Compound & Symmetry & System & Functional & Remark & Result \\
\hline
extra barium atom in CH2-bridged organosilicate glass (SiCOH) with a CH2 bridge fraction of 0.25 & - & charge +1, Fermi level at the gap centre, ⟨lowest-energy site⟩ averaged over the simulation cells & DD-PBE0 on r²SCAN geometries & not checked against measurements; the glass is a bond-switching model & solution energy (against a free Ba atom) -2.43 eV \\
freestanding HfO2 membrane with (100) faces and 8 cation layers, derived from the cubic Fm-3m polymorph & - & clean surface, symmetry-constrained & r²SCAN+rVV10 & not checked against measurements; keeps its phase only while its symmetry is held & effective coordination number in cation layer 1 (counted from the surface, mean of both faces) 5.3; effective coordination number in cation layer 2 (counted from the surface, mean of both faces) 7.8; effective coordination number in cation layer 3 (counted from the surface, mean of both faces) 7.9; effective coordination number in cation layer 4 (counted from the surface, mean of both faces) 8.0 \\
clean (100) surface of silicon with p(2×2) ordering of buckled dimers & - & N atom (bonded to H and 2 C, and to Si of the surface) of intact adsorbed HNEt2, θ = 0.85 nm⁻² & HSE06 ΔSCF on r²SCAN+rVV10 geometries & - & core-level N 1s binding energy (from the vacuum level of the adsorbate-free surface, calibrated to one measured line) 406.09 eV \\
gas-phase dissociative electron attachment e⁻ + BCl2(OMe) → BCl2 + OCH3⁻ & - & - & r²SCAN-D4//ωB97X-D3(BJ) & not checked against measurements & thermochemical threshold energy at 0 K 4.05 eV \\
amorphous oxide with a metal composition of In:Ga:Zn = 5:1:6 & - & hydroxyl's O at interstitial H (charge +1) & HSE06 ΔSCF on r²SCAN geometries & a learned potential made the glass; some sites include a lasting rearrangement of the glass & scatter (1σ) of the core-level O 1s binding-energy shift (over 16 sites) 0.36 eV \\
indium phosphide (InP) & F-43m & under uniaxial tension along [100], all other stress components relaxed & r²SCAN & - & distance between the In-P neighbours that the load stretches most (at 0% tensile strain) 2.558 Å; distance between the In-P neighbours that the load stretches most (at 1% tensile strain) 2.560 Å; distance between the In-P neighbours that the load stretches most (at 2.5% tensile strain) 2.564 Å; distance between the In-P neighbours that the load stretches most (at 5% tensile strain) 2.573 Å; distance between the In-P neighbours that the load stretches most (at 7.5% tensile strain) 2.583 Å; distance between the In-P neighbours that the load stretches most (at 10% tensile strain) 2.595 Å \\
an isolated pair of neutral S and Tc atoms & - & lowest electronic state found, spin-unrestricted & scalar-relativistic r²SCAN & - & expectation value of S² (1.2 Å apart) 0.76; expectation value of S² (1.3 Å apart) 0.75; expectation value of S² (1.4 Å apart) 0.75; expectation value of S² (1.5 Å apart) 0.76; expectation value of S² (1.6 Å apart) 8.76; expectation value of S² (1.8 Å apart) 8.76 \\
HfI4 on an amorphous SiO2 surface with an Si-CH3 density of 4.1 nm⁻² & - & coverage 0.69 per nm², reacted: split into HfI3 (on O) and I (on Si), 1 Hf-I bond opened & rev-vdW-DF2//r²SCAN+rVV10 & not checked against measurements; one small patch, and a learned potential made the glass; other products may be lower & reactive adsorption energy from the gas (negative if exothermic) -1.14 eV \\
SiH2(NHtBu)2 adsorbed on bare Ir(111) & - & molecularly adsorbed at 0.63 per nm² & r²SCAN+rVV10 & this method missed its lab check; at best metastable, as a reacted form is lower in r2SCAN+rVV10 & adsorption energy (negative if bound) -0.94 eV \\
BN & F-43m & Mg on B's site at the coherent twin boundary on (111), a rotation twin, charge -1 & HSE06 on r²SCAN geometries & not checked against measurements & segregation energy (on the site nearest the fault plane, negative if bound, from the side of the polar fault on which the guest's energy is lower) -0.128 eV; segregation energy (on the lowest site near the fault, negative if bound, from the side of the polar fault on which the guest's energy is lower) -0.328 eV \\
cyclo[CH2CH2CH2CH2CH2CH2] adsorbed on Mo(111) & - & - & rev-vdW-DF2 & this method missed its lab check on binding energies & harmonic free energy of adsorption at 10 Pa (200 °C) 0.48 eV; harmonic free energy of adsorption at 10 Pa (300 °C) 0.71 eV; harmonic free energy of adsorption at 10 Pa (400 °C) 0.93 eV \\
gaseous GaHCl2⁻ & - & doublet, anion of: dichlorohydridogallium & ωB97X-D3(BJ) & - & harmonic wavenumber (mode 1 of 6 in ascending order) 116 cm-1; harmonic wavenumber (mode 2 of 6 in ascending order) 313 cm-1; harmonic wavenumber (mode 3 of 6 in ascending order) 314 cm-1; harmonic wavenumber (mode 4 of 6 in ascending order) 532 cm-1; harmonic wavenumber (mode 5 of 6 in ascending order) 561 cm-1; harmonic wavenumber (mode 6 of 6 in ascending order) 1744 cm-1 \\
Co(0001) whose terrace holds 1.2 Br atoms per nm² & - & etch step *Co + *Br → CoBr(g) (the Co is an adatom, and takes Br from the terrace), surface unit cell of 0.84 nm² & rev-vdW-DF2//r²SCAN+rVV10 & not checked against measurements; the product is barely a minimum & reaction energy (to the adsorbed products, before desorption) 0.29 eV \\
polar o-phase of ZrO2 (Pca2₁) & - & single-domain (001) epitaxial film at 0% in-plane biaxial strain, 1 ∥ long axis, 3 ∥ polarization defined relative to the fluorite phase & PBEsol & not checked against measurements & elastic constant C44 82 GPa; elastic constant C55 85 GPa; elastic constant C66 121 GPa \\
amorphous oxide with a metal composition of In:Ga:Zn = 1:1:4 & - & O atom (bonded to 4 Zn; 3.16 Å from the defect) at an O vacancy holding one H (charge +1; as H on metal; the missing O was bonded to 1 Ga and 2 Zn; nearest metals Ga at 1.7 Å, Zn at 1.9 Å, Zn at 2.9 Å, Ga at 3.4 Å and Zn at 3.4 Å) & LAK on r²SCAN geometries & such values missed their lab check; a learned potential made the glass & quadrupole coupling C_Q of ¹⁷O 1.48 MHz \\
amorphous-phase InGaZnO4 & - & O atom (bonded to 1 Ga and 2 Zn; 3.93 Å from the defect) at an O vacancy (charge +2; the missing O was bonded to 3 In and 1 Ga; nearest metals Ga at 2.1 Å, In at 2.3 Å, In at 2.4 Å, In at 2.5 Å and Zn at 3.1 Å) & HSE06 on r²SCAN geometries & such values missed their lab check; a learned potential made the glass; includes a lasting rearrangement of the glass & quadrupole coupling C_Q of ¹⁷O -2.73 MHz \\
Cp overlayer on the (0001) face of ruthenium & - & 1.02 nm² surface supercell & rev-vdW-DF2 & - & work function (1.0 per nm²) 4.46 eV; mean Bader charge per adsorbate (1.0 per nm²) -0.32 e; work function (2.0 per nm²) 3.96 eV; mean Bader charge per adsorbate (2.0 per nm²) -0.40 e; work function (2.9 per nm²) 3.64 eV; mean Bader charge per adsorbate (2.9 per nm²) -0.49 e \\
gas-phase reaction SiHCl3 → SiCl2 + HCl & - & - & PBE0-D3(BJ) & - & reaction enthalpy at 298 K 234.3 kJ/mol; reaction entropy at 298 K and 1 bar 154 J/(mol K) \\
gas-phase dissociative electron attachment e⁻ + BEt → B⁻ + C2H5 & - & - & B2GP-PLYP-D3(BJ)//ωB97X-D3(BJ) & not checked against measurements & thermochemical threshold energy at 0 K 3.41 eV \\
oxidation of the Si-Si bond in the silicon cluster model SiH2(SiH3)-SiH3 by aqueous H2O2/HF & - & concerted oxidation pathway, 3 extra explicit waters, 1 mol L⁻¹ pre-associated etchant & B3LYP-D4/C-PCM & this method missed its lab check & Gibbs energy rise at 25 °C (between the two points that set ωB97M-V's barrier) 120.6 kJ/mol \\
Σ11 (77-1)/(-5-57)[1-10] asymmetric tilt grain boundary in fcc Rh & - & - & r²SCAN & this method missed its lab check & grain boundary energy 1.277 J/m²; excess volume per area 0.26 Å \\
molybdenum disilicide (MoSi2) & - & (1 1 -1) face, C11b structure, unreconstructed, vicinal to (110), third lowest-energy edge termination in PBEsol at midway chemical potentials, whose least coordinated atom is Mo with 5 neighbours, with 1 fewer Si atom per period than the crystal and its terraces would have & LDA on rescaled PBEsol geometries & not checked against measurements & surface energy (chemical potentials midway between the pure elements' limits) 3.09 J/m2 \\
ZnTe & F-43m & Cu on Zn's site at the intrinsic stacking fault on (111), charge -1 & PBEsol on r²SCAN geometries & not checked against measurements & segregation energy (on the site nearest the fault plane, negative if bound, from the side of the polar fault on which the guest's energy is lower) 0.032 eV; segregation energy (on the lowest site near the fault, negative if bound, from the side of the polar fault on which the guest's energy is lower) 0.013 eV \\
anatase TiO2 co-doped with 1 Al and 1 Ta on Ti sites per 8 formula units & - & minimum-energy configuration among those examined, no residual stress, sp. gr. P-42m, anatase parent-cell axes (a ≤ b), monodomain at constant strain and 0 K & r²SCAN+rVV10 with PBEsol's Born charges and ε∞ & this method missed its lab check & permittivity between fields of ±1 MV/cm (along b) 42.8; polarization induced by 1 MV/cm (along b) 3.70 μC/cm²; energy density stored at 1 MV/cm (along b) 1.85 J/cm³ \\